DFT results

HSE predicts that TiTaSi (space group #129) has a computed bandgap energy of 0.00 eV.
HSE predicts that the (110) surface of Mg2CuAl (space group P4mm) (4.2 Å film) has a computed bandgap energy of 0.00 eV.
HISS predicts that the (110) surface of Sc5PtNi4 (space group #123) (film thickness 8.9 Å) has a computed bandgap energy of 0.00 eV.
HSE predicts that a (100) slab of Ti2In5 (~10 Å thick) has a computed bandgap energy of 0.00 eV.